When a surface Al atom (bonded to 3 O, and to N of the adsorbate; 0.7 Å below the adsorbate-free surface's top heavy atom) beside intact adsorbed NH on a-Al2O3 functionalized with OH at 7.2 groups/nm² (areal coverage of 0.90 per square nanometer) is calculated with HSE06 ΔSCF on r2SCAN+rVV10 geometries (remark: one small patch, and a learned potential made the glass; the surface is metastable, as it has a lower form; its calibration, in a metal, may not carry over; at best metastable, as a reacted form is lower; a bond of the surface opens), the core-level Al 2p3/2 binding energy (from the vacuum level of the adsorbate-free surface, calibrated to one measured line) is 79.24 eV.